When the (112̄0) HfTiV₂N₄ surface (R3m) (7.5 Å thick film) is calculated with MGGAC, the work function is 3.39 eV.
Measurements on undoped AgInS2 (chalcopyrite, I-42d) find a band gap of 1.9 eV (direct, at unspecified low temperature, electroreflectance). We ran HSE06 on Ru at the In position in chalcopyrite AgInS₂ (I4̄2d) (substitution level 1/8) and found that its calculated widest band gap in the vicinity of the Fermi level is 1.231 eV and its calculated energy separation between the highest filled and lowest empty states is 0.000 eV.
We ran PBEsol on Mg3Ir2PtIn3 (P-62m) and found that its heat of formation is -0.35 eV/atom.
When K₄InBr₅ (I4/m) is calculated with PBEsol, the Debye temperature from elastic constants is 157.9 K.
We ran HSE06 on the (100) SrLaGe₄ surface (I4̄m2) (6.7 Å thick film) and found that its calculated electronic band gap is 0.00 eV.
We ran vdW-DF-cx on the (010) surface of Cd3Se2Te (Cc) (7.6 Å film) and found that its CBM depth below vacuum is 4.34 eV.
We ran PBEsol on a neutral missing U atom in Cs₂UO₂Cl₄ (C2/m) (periodic cell with 36 atoms) and found that its mean radial displacement of the defect's first coordination shell (positive outward) is -1.522 Å and its largest atomic shift in the host crystal is 1.617 Å.
We ran optPBE-vdW on neutral Ga on the Zr site in Zr₃RhGa₅ (P31m) (periodic cell with 27 atoms) and found that its density of electronic states g(E) within roughly 0.4 eV on either side of the Fermi level is 0.440 states/eV per atom.
We ran PET-OMAD-S (machine-learned potential) on TaNb2W3Al2 (C2) and found that its bulk modulus B is 196 GPa.
When the (110) antifluorite Rb₂O surface (19.0 Å thick film) is calculated with PBEsol, the VBM depth below vacuum is 2.21 eV.
When MoVS₂Se₂ (P6̄m2) is calculated with SOGGA, the density of electronic states g(E) within roughly 0.4 eV on either side of the Fermi level is 0.409 states/eV per atom, the spin polarization near the Fermi level is -23.25 % and the largest single-site spin moment (m_max) is 0.757 μB.
We ran r²SCAN on MgBe₂Te₃ (Cc) and found that its calculated widest band gap in the vicinity of the Fermi level is 2.470 eV and its calculated energy separation between the highest filled and lowest empty states is 2.470 eV.